Computed values

At the r2SCAN with HSE06 band edges level, Bi at the Ti position (BiTi) in anatase TiO2 (remark: this method missed its lab check) shows a highest stable charge of 1 e and a lowest stable charge of -1 e.
According to harmonic transition-state theory on optB88-vdW//rev-vdW-DF2, the bond-breaking step that turns adsorbed CH2NH2 into adsorbed CHNH2 plus hydrogen adatom on Ni/Si-terminated NiSi(111) (remark: the same calculation in rev-vdW-DF2 missed its lab check on barriers) has a log10 of the forward rate constant in s⁻¹ (200 °C) of 1.4, a log10 of the forward rate constant in s⁻¹ (300 °C) of 3.6, a log10 of the forward rate constant in s⁻¹ (400 °C) of 5.1 and a log10 of the backward rate constant in s⁻¹ (300 °C, per site at unit coverages) of 2.0.
At the r2SCAN+rVV10 level, bare Cu(100) following chlorine adsorption, 11.8 × 10¹⁴ cm⁻² Cl added (1.01 nm² surface cell) (remark: a rebuilt layer, which a real surface needn't reach) shows a mean Bader charge (added Cl bonded to 4 Cu) of -0.52 e and a mean Cl-Cu bond length (added Cl bonded to 4 Cu) of 2.418 Å.
At the transition-state theory on optB88-vdW//r2SCAN+rVV10 level, tricarbonyl(trimethylenemethane)ruthenium adsorbed on a full inhibitor layer of acetylacetone (enol) (bound by Hacac + OH* → C5H7O2* + H2O; 3.1 per nm²), less one molecule per cell, on amorphous Ta2O5 film surface with an areal OH density of 4.7/nm² (1.27 nm² supercell) (remark: not checked against measurements; one patch of a glass that a learned potential made; the slab has a lower form; with estimated vibrations) shows a Arrhenius activation energy of molecular desorption (250 °C) of 0.96 eV, a log10 of the rate constant of molecular desorption in s⁻¹ (150 °C) of 6.1, a log10 of the rate constant of molecular desorption in s⁻¹ (250 °C) of 8.3 and a log10 of the rate constant of molecular desorption in s⁻¹ (350 °C) of 9.8.
At the ωB97M-V//ωB97X-D3(BJ) level, the gas-phase dissociation GeMe(OMe)3⁺ → Ge(OMe)3⁺ + CH3 (remark: not checked against measurements) shows a dissociation energy at 0 K of 1.32 eV.
At the optB88-vdW//rev-vdW-DF2 level, the reaction CH3NC(CH3)NCH* → CH3NC(CH3)NC* + H* on Ru(10-15) (remark: not checked against measurements) shows a reaction energy (each species adsorbed separately) of -0.41 eV.
At the r2SCAN-D4//ωB97X-D3(BJ) level, Cl⁺ fragment ion production via e⁻ + BHFCl → BHF + Cl⁺ + 2e⁻ in the gas phase (remark: not checked against measurements) shows a thermochemical threshold energy at 0 K of 18.25 eV.
At the HSE06 on r2SCAN+rVV10 geometries level, Hf0.5Zr0.5O2 in the polar orthorhombic Pca2_1 structure with La replacing 6.25% and Ti replacing 3.12% of the cations, charge-balanced by vacancies on 1.56% of the O sites (no applied stress, one quasirandom Zr15Hf14La2TiO63 supercell, single-domain homogeneous reversal, Pbcm-mediated, O crossing from one side of the cation planes to the other) shows a calculated band gap (at the transition state) of 4.65 eV.
According to r2SCAN ΔSCF on r2SCAN+rVV10 geometries, a surface Ta atom (bonded to 5 N, and to F and C of the adsorbate; 0.1 Å below the adsorbate-free surface's top heavy atom) beside reacted hexafluorobutadiene (split into C4F2 (on N and Ta) and 4 × F (on Ta)) on clean cubic TaN(100) in a distorted geometry (θ = 0.65 nm⁻²) (remark: its lab check passed, but had no case like this; the thin slab distorts; the surface is metastable, as it has a lower form; the slab is probably too thin, so it may be 0.4 eV off; other products may be lower) has a core-level Ta 4f7/2 binding-energy shift (relative to the substrate's own line) of 1.04 eV, an initial-state part of the Ta 4f7/2 shift (relative to the substrate's own line) of 0.95 eV and a final-state (screening) part of the Ta 4f7/2 shift (relative to the substrate's own line) of 0.09 eV.
According to RPBE//r2SCAN+rVV10, the etch step (*Si)2(*SiF)GeF + H(g) → (*Si)(*SiF)GeHF + *Si• (H• breaking the Ge-Si back bond, from the Ge side) on Si0.5Ge0.5(100)-(2×1) surface, each dimer atom capped by one F (initial bond lengths at one Ge site: Ge–F 1.74 Å, Ge–Si 2.40, 2.41, 2.46 Å, cell area 1.22 nm²) (remark: not checked against measurements; one random arrangement of the alloy; other bonds change too) has a reaction energy (from the separated reactants to the product) of -1.20 eV.
According to transition-state theory on HSE06-D3(BJ)//r2SCAN+rVV10, H2O adsorbed on a full inhibitor layer of 1,2,4-triazole (bound by triazole + OH* → C2H2N3* + H2O; 3.4 per nm²) on amorphous SiO2 with 4.1 OH per nm² (1.45 nm² cell, gas at 10 Pa) (remark: r2SCAN+rVV10 missed its lab check on layers' densities and losses; one patch of a glass that a learned potential made; the slab has a lower form) has a log10 of the equilibrium fractional coverage by the intact molecule, ignoring reactions (250 °C) of -7.7.
At the r2SCAN level, a Ga atom (bonded to 4 O at 1.83 to 1.88 Å) in amorphous multicomponent oxide with In, Ga and Zn cations in a mole ratio of 1:1:4 (quenched, defect-free, sample ID 1) (remark: such values missed their lab check; a learned potential made the glass) shows a quadrupole coupling C_Q of ⁷¹Ga of 13.2 MHz and a field-gradient asymmetry η of 0.73.
According to LAK on r2SCAN geometries, a Zn atom (bonded to 3 O and 1 H; to 4 O without the defect; 1.82 Å from the defect) at an O vacancy holding one H (charge -1; as H on metal; the missing O was bonded to 1 In, 1 Ga and 2 Zn; nearest metals Zn at 2.0 Å, Ga at 2.0 Å, In at 2.1 Å, Zn at 2.3 Å and Zn at 3.4 Å) in amorphous multicomponent oxide with In, Ga and Zn cations in a mole ratio of 1:1:2 (remark: such values missed their lab check; a learned potential made the glass; it may ionize in a larger cell; metals trap two of the electrons, and in HSE06 such forms are almost never as stable as charge +1) has a quadrupole coupling C_Q of ⁶⁷Zn of 26.1 MHz.
According to transition-state theory on rev-vdW-DF2//r2SCAN+rVV10, MoO2Cl2 adsorbed on a full inhibitor layer of ethanol (bound by EtOH → C2H5O* + ½ H2; 5.4 per nm²), less one molecule per cell, on Co(0001) (clean surface) (1.47 nm² supercell) (remark: not checked against measurements; the reference layer relaxed to a lower form; with estimated vibrations) has a Arrhenius activation energy of molecular desorption (400 °C) of 1.78 eV, a log10 of the rate constant of molecular desorption in s⁻¹ (250 °C) of 0.0, a log10 of the rate constant of molecular desorption in s⁻¹ (400 °C) of 3.9 and a log10 of the rate constant of molecular desorption in s⁻¹ (550 °C) of 6.3.
At the r2SCAN+rVV10 level, the reaction [C4H6O2]H* + RuO4 → [C4H6O2]ORuO2(OH)* at a full inhibitor layer of butanoic acid (bound by nPrCOOH + NH2* → C4H7O2* + NH3; 4.3 per nm²), less one molecule per cell, on amorphous Si3N4 with 4.3×10¹⁴ cm⁻² NH2 and 4.3×10¹⁴ cm⁻² NH (1.16 nm² supercell) (remark: one patch of a glass that a learned potential made; the slab has a lower form) shows a reacting H-O distance at the transition state of 1.12 Å, a reacting C-O distance at the transition state of 2.51 Å and a reacting C-H distance at the transition state of 1.47 Å.
At the r2SCAN+rVV10 level, S on O's site in free-standing monolayer SnO (remark: a further charge may be stable) shows a most stable charge with Fermi level in mid gap of 0.00 e.
According to HSE06 (relaxed in HSE06), O-site vacancy in a low-density amorphous InGaZnO4 model (4.75 g/cm³) (averaged over sites) (remark: a learned potential made the glass; probably too shallow; leaves out levels buried in the valence band, so may be too shallow) has a filled Kohn-Sham defect level relative to the conduction band minimum (charge 0) of -1.71 eV.
According to PBEsol + transition-state theory with r2SCAN vibrations, interstitial Ni (Ni(i)) in Ni5Al3 (space group No. 65) (in the setting with a < b) (remark: the same calculation in r2SCAN missed its lab check on diffusion in compounds) has a log10 of the defect's own diffusion coefficient in cm²/s at 300 °C (along a) of -6.3.
According to DD-r2SCAN, Re on C's site in C (space group Fd-3m) (in its lowest form at each charge) has an isotropic principal value of the elastic dipole (positive if it expands the crystal) (charge +1, Fermi level at the valence band top) of 42.6 eV.
At the RPBE on r2SCAN geometries level, Cu(i) migration in Zr (space group No. 194) (remark: the same calculation in r2SCAN missed its lab check; a lower path may be missing) shows an energy of the highest saddle above the substitutional guest of 1.45 eV.
According to HSE06+D3(BJ), interstitial H near the interface of h-BN on monolayer MoS2 (3.6 Å into the h-BN from interface 2, bonded to 1 N at charge +1, bonded to 2 B at charge -1) (remark: one site in one model) has a net spin moment (charge state 0) of 1 μB, a length of the H atom's shortest bond, to B (charge state 0) of 1.383 Å, an intrinsic atomic orbital (IAO) charge of the H atom (charge state 0) of 0.12 e and a largest Hirshfeld spin of one atom, on H (charge state 0) of 0.30 μB.
At the transition-state theory on rev-vdW-DF2//r2SCAN+rVV10 (no better than guessing on published processes) level, the initial uptake of bis(ethylbenzene)molybdenum with no inhibitor on Mo(110) (bare) versus the hydroxylated monoclinic ZrO2(-111) surface (4.5 bridging OH groups per nm²) (precursor supplied at 10 Pa) (remark: this method missed its lab check on sticking probabilities; first steps on ideal surfaces, not a film's selectivity; the limits are for a further step that takes 1 s or no time; this approach missed its lab check on selectivity; uptake on Mo(110) may be too high; uptake on ZrO2 is rough) shows a lower limit of log10 of the uptake rate on Mo(110) over that on ZrO2 (150 °C) of 10.6, a lower limit of log10 of the uptake rate on Mo(110) over that on ZrO2 (250 °C) of 9.6, a lower limit of log10 of the uptake rate on Mo(110) over that on ZrO2 (350 °C) of 9.0, a upper limit of log10 of the uptake rate on Mo(110) over that on ZrO2 (150 °C) of 14.7, a upper limit of log10 of the uptake rate on Mo(110) over that on ZrO2 (250 °C) of 14.8 and a upper limit of log10 of the uptake rate on Mo(110) over that on ZrO2 (350 °C) of 13.2.
According to RPBE//rev-vdW-DF2, dissociation of adsorbed SiCl3OCH3 into SiCl2OCH3* and Cl* on Si-terminated NbSi2(10-12) (remark: not checked against measurements) has a reaction energy (each species adsorbed separately) of -0.93 eV.
According to transition-state theory on ωB97M-V//PBE0-D3(BJ), the gas-phase reaction Hf(OiPr)4 + H2S → Hf(OiPr)3(SH) + iPrOH (remark: not checked against measurements; the saddle lies below the separated products; the barrier from the reactants' complex may be much higher) has a log10 of the rate per molecule in s⁻¹ under 100 Pa of the co-reactant (200 °C) of -0.3, a log10 of the rate per molecule in s⁻¹ under 100 Pa of the co-reactant (300 °C) of -0.1 and a log10 of the rate per molecule in s⁻¹ under 100 Pa of the co-reactant (400 °C) of 0.1.